Computed values

| Formula | Symmetry | Case | Method | Remark | Result |
|---|---|---|---|---|---|
| monoclinic HgZn$_{2}$MgSeTe$_{3}$ | Pm | - | GAM | - | B$_{0}$ 33 GPa |
| monoclinic VGe$_{2}$O$_{6}$(001) surface | C2/c | slab thickness = 10.4 Å | HSE12s | - | maximum atom-resolved spin moment 1.437 μ_B |
| trigonal ZnMgSrF$_{6}$ | P312 | - | SevenNet-0 (machine-learned potential) | - | volume 14.5 Å³ per atom |
| rhombohedral ZnYAsO(11$\bar{2}$0) surface | R$\bar{3}$m | slab thickness = 3.9 Å | HISS | doubtful: it includes the strain energy of another functional's geometry | γ$_{surf}$ 0.83 J/m2 |
| monoclinic AgMg$_{2}$Ca$_{3}$ | C2/m | neutral Ag antisite on the Mg site (AgMg) (next to 4 Ag, 8 Ca and 2 Mg), 36-atom simulation cell, with respect to the elemental phases | DFT-HSE06 | doubtful: it includes the strain energy of another functional's geometry | E$_{form}$ -0.47 eV |
| AgAlO2 | Pna21 | (100) surface, 13.4 Å film | rev-vdW-DF2 | - | electron affinity 4.93 eV |
| tetragonal Ni$_{7}$HfAs$_{2}$ | I4/mmm | - | DFT-PBEsol | - | density of states N(E) averaged over approximately E$_{F}$ ± 0.4 eV 0.483 states/eV per atom |
| tetragonal Cu$_{3}$SrO$_{4}$ | P4/mmm | neutral interstitial Ar (Ar$_{\mathrm{i}}$), 32 atoms per supercell | DFT-r2SCAN | doubtful: the cells may be in different spin or electronic states, so their differences needn't come from the stated change | density of states N(E) averaged over approximately E$_{F}$ ± 0.4 eV 0.124 states/eV per atom; spin polarization P close to the Fermi level 53.80 %; total magnetization of the cell 3.922 μ_B; maximum atom-resolved spin moment 0.641 μ_B |
| monoclinic ZnCd$_{4}$SeTe$_{4}$(010) surface | Cm | slab thickness = 6.7 Å | MS0 | - | electron affinity 3.69 eV |
| hexagonal strontium nickelate(10$\bar{1}$0) surface | P6$_{3}$mc | slab thickness = 9.3 Å | DFT-r2SCAN | - | theoretical band gap 1.68 eV |
| cubic FeVTa$_{2}$(110) surface | Fm$\bar{3}$m | slab thickness = 8.7 Å | DFT-HSE06 | - | density of states N(E) averaged over approximately E$_{F}$ ± 0.2 eV 0.550 states/eV per atom |
| VWRh6 | P-6m2 | neutral N interstitial, 24-atom cell | DFT-r2SCAN | - | maximum change in position of a host atom 0.136 Å |